First-principles data

compound	theory	hcp versus fcc hollow energy difference, hcp minus fcc [eV]
single W adatom on 1.5% biaxially tensile-strained Au(111)	r2SCAN+rVV10	0.005
a single N adatom on Zr(0001)	PBEsol	0.015